- BInN4Sc2 (010) (space group Cm), 5.2 Å film: HSEsol (remark: doubtful: the cells may differ in a second way, such as a distortion that only some of them made, so their differences needn't come from the stated change) calculated smallest valence-to-conduction band gap at the same k-point 1.725 eV
- cubic NSc (001), 20.3 Å film: PET-OMAD-S (machine-learned potential) E_surf 1.36 J m⁻²
- Pb2CGe (space group R3m), (11-20) surface, 4.9 Å film: PBEsol ⟨dNN⟩ 2.214 Å, film thickness (nucleus to nucleus) 3.477 Å, smallest interatomic separation 1.367 Å
- CaF2, (010) film, about 8 Å thick: r2SCAN+D3(BJ) electron affinity 1.98 eV